r²SCAN run on Na₂BaNpF₈ (No. 119) finished: valence-band separation Ev1 − Ev2 within the VBM spin channel = 0.00 eV, magnitude of the VBM offset between spin channels = 2.58 eV
r2SCAN+U run on K₂UCl₅ (No. 62) finished: valence-band separation Ev1 − Ev2 within the VBM spin channel = 0.00 eV, magnitude of the VBM offset between spin channels = 2.93 eV
r²SCAN run on TlCoNpS3 (Cmcm) finished: valence-band separation Ev1 − Ev2 within the VBM spin channel = 0.10 eV
r²SCAN run on GdAg₂O₄ (No. 15) finished: valence-band separation Ev1 − Ev2 within the VBM spin channel = 0.00 eV
r²SCAN run on triclinic cupric tungstate (No. 2) finished: valence-band separation Ev1 − Ev2 within the VBM spin channel = 0.03 eV
r2SCAN+U run on CeFe₂GeO₆ (No. 12) finished: valence-band separation Ev1 − Ev2 within the VBM spin channel = 0.00 eV
r2SCAN+U+rVV10 run on Mn₃TeO₈ (No. 12) finished: valence-band separation Ev1 − Ev2 within the VBM spin channel = 0.33 eV
r2SCAN+U run on Ra₂CrPaO₆ (No. 225) finished: valence-band separation Ev1 − Ev2 within the VBM spin channel = 0.25 eV
r2SCAN+U+rVV10 run on Rb4MnBr7 (C2/m) finished: valence-band separation Ev1 − Ev2 within the VBM spin channel = 0.00 eV
r2SCAN+U+rVV10 run on Cu₂FeCl₆ (No. 2) finished: valence-band separation Ev1 − Ev2 within the VBM spin channel = 0.08 eV
r2SCAN+U+rVV10 run on saltonseaite (K3NaMnCl6) (R-3c) finished: valence-band separation Ev1 − Ev2 within the VBM spin channel = 0.00 eV
r2SCAN+U run on Al4Cr2O9 (P-3c1) finished: valence-band separation Ev1 − Ev2 within the VBM spin channel = 0.00 eV
r2SCAN+U run on elpasolite-type K₂LiFeF₆ finished: valence-band separation Ev1 − Ev2 within the VBM spin channel = 0.20 eV
r2SCAN+U run on LiMn₂P₃O₁₀ (No. 11) finished: valence-band separation Ev1 − Ev2 within the VBM spin channel = 0.04 eV
r²SCAN run on Gd₃CdAlS₇ (No. 173) finished: valence-band separation Ev1 − Ev2 within the VBM spin channel = 0.00 eV
r2SCAN+U run on Mn2OCl2 (Fddd) finished: valence-band separation Ev1 − Ev2 within the VBM spin channel = 0.28 eV
r²SCAN run on LiTcF5 (C2/c) finished: valence-band separation Ev1 − Ev2 within the VBM spin channel = 0.42 eV
r2SCAN+U run on PbMn2O6 (P-31m) finished: valence-band separation Ev1 − Ev2 within the VBM spin channel = 0.02 eV
r2SCAN+U run on Li5MoO5 (C2/m) finished: valence-band separation Ev1 − Ev2 within the VBM spin channel = 1.57 eV
r2SCAN+rVV10 run on CdTcCl₆ (No. 162) finished: valence-band separation Ev1 − Ev2 within the VBM spin channel = 0.01 eV
r²SCAN run on RbPuF₅ (No. 15) finished: valence-band separation Ev1 − Ev2 within the VBM spin channel = 0.00 eV, magnitude of the VBM offset between spin channels = 2.64 eV
r2SCAN+rVV10 run on Cs₃Sc₂NpSe₆ (No. 12) finished: valence-band separation Ev1 − Ev2 within the VBM spin channel = 0.02 eV
r2SCAN+U run on alpha-diiron trioxide (No. 167) finished: valence-band separation Ev1 − Ev2 within the VBM spin channel = 0.15 eV
r²SCAN run on GdO₂ (No. 12) finished: valence-band separation Ev1 − Ev2 within the VBM spin channel = 0.57 eV